Calculated properties

r2SCAN meta-GGA run on Σ59 (553)[1-10] symmetric tilt grain boundary in fluorite NiSi2 (remark: not checked against measurements) finished: ideal work of separation = 1.50 J/m²
r2SCAN meta-GGA run on (112̄3) twin boundary of TaN in its WC-type structure (remark: not checked against measurements) finished: ideal work of separation = 3.90 J/m²